Simulation summary

Task: estimate the r2SCAN on r2SCAN+rVV10 geometries result for a free-standing (100) film of 6 cation layers cut from polar orthorhombic (Pca21) ZrO2 (polar axis c, 1×2 cell, bare, doped with 2 Nd for Zr and 1 O vacancy per 51 Å² cell, dopants in the middle layers) (remark: not checked against measurements; the doped film is only metastable).
Answer: Nd solution energy with hexagonal Nd$_{2}$O$_{3}$ as source and monoclinic ZrO$_{2}$ as sink 0.711 eV per Nd and absolute change on doping in the vacuum-level difference between the two faces 0.41 eV